With mBJ, we obtain for orthorhombic Ta2NiO6 (space group Cmmm) (remark: not the ground state) a magnetic moment of 0.22 μ_B/atom.